Computed values

Fe2Pt3Ni in P4/mmm, (110) surface, 7.6 Å film | r²SCAN | density of states within about 0.2 eV of the Fermi level: 0.995 states/eV per atom | spin polarisation near the Fermi level: -60.02 % | largest spin moment on one atom: 3.447 μB
YB in Cmcm | HSE06 | density of states within about 0.2 eV of the Fermi level: 0.491 states/eV per atom | mean Fermi velocity: 5.080 10⁵ m/s
(100)-oriented NbVB surface in I4/mmm, thickness t = 4.9 Å | optB88-vdW | density of states within about 0.2 eV of the Fermi level: 1.057 states/eV per atom
(110)-oriented La$_2$AlSi surface in P2$_1$/m, thickness t = 10.0 Å | r2SCAN+SOC | density of states within about 0.2 eV of the Fermi level: 0.602 states/eV per atom